DFT results

- Ge(110), with one H on each top Ge atom, after replacing 4.4 H per nm² by Br, 1.36 nm² cell: RPBE//r2SCAN+rVV10 (remark: r2SCAN+rVV10 missed its lab check on level shifts) shift of the vacuum level from the unmodified surface (against the potential deep in the slab) 0.96 eV
- hydroxylated anatase TiO2(001) with a terminal OH coverage of 4.7 per nm², in which 4.7 OH per nm² have been replaced by Cl, 1.28 nm² supercell: r2SCAN+rVV10 shift of the vacuum level from the unmodified surface (against the potential deep in the slab) 0.70 eV
- initially bare α-Al2O3(0001), after replacing 5.1 O per nm² by S, 1.37 nm² cell: HSE06//r2SCAN+rVV10 (remark: a rebuilt layer, which a real surface needn't reach) shift of the vacuum level from the unmodified surface (against the potential deep in the slab) 2.28 eV